4H hexagonal LaAlO3, stress-free, space group P-62c
functional: r²SCAN+rVV10
remark: not checked against measurements; the 4H hexagonal cell's phonons weren't tested
shortest unit-cell edge: 5.373 Å
middle lattice parameter: 5.373 Å
maximum lattice parameter: 8.891 Å
cell volume per formula unit: 55.58 Å3
largest displacement magnitude u_max from ideal positions: 0.22 Å